First-principles data

| Compound | Symmetry | System | Functional | Remark | Highest optical phonon frequency at Γ [cm⁻¹] |
|---|---|---|---|---|---|
| FeB-type HfSi | - | +3.38% [010]/[100] shear strain | r²SCAN | without LO-TO splitting | 416 |
| PbHgSe2 | P3m1, no. 156 | - | r²SCAN | without LO-TO splitting | 171 |
| antiperovskite Mn3HgN | Pm-3m | - | PET-OMat-S (machine-learned potential) | not the ground state; without LO-TO splitting | 520 |
| CsRbPdCl4 | Pmmm, no. 47 | - | LC-ωPBE | without LO-TO splitting | 339 |